Computed values

Formula	Symmetry	Theory	Yttrium electric field gradient (Vzz) [×10²¹ V/m²]	Y quadrupolar asymmetry parameter ηQ	Fluorine electric field gradient (Vzz) [×10²¹ V/m²]	F quadrupolar asymmetry parameter ηQ
Y3(SeO3)4F	P63, no. 173	r2SCAN meta-GGA	6.03	0.39	-3.68	0.00